## BaAg2SnS4 [I222], +1% biaxial strain in the (001) plane, other dimensions held
PBE0@PBE results
theoretical smallest direct gap: 2.822 eV